Task: estimate the PBEsol result for LiMnF3 (No. 198) (remark: not the ground state).
Answer: volume 11.3 Å³ per atom

Task: estimate the PBEsol result for ordered Ga0.5Al0.5P0.5Sb0.5 (No. 25) (+2% equibiaxial strain in (010)).
Answer: volume 25.0 Å³ per atom

Q: What does PBEsol give for LiRh2As (No. 225) (under 3 GPa)?
A: The volume is 12.4 Å³ per atom.

Task: estimate the PBEsol result for FeCdSb2S2 (Pm).
Answer: volume 20.4 Å³ per atom